Compound, Case, Functional, Remark, Ta 4f core-level binding energy shift relative to substitutional Ta on the Al site in charge state +2 [eV]
α-Al2O3, "interstitial Ta atom, charge +3, atom: Ta with 6 O at 1.90 to 2.31 Å, part of the defect", PBEsol ΔSCF on r2SCAN geometries, "such values missed their lab check, which had only other elements; the frozen core may make Ta's shifts 10 to 20% too large", -2.13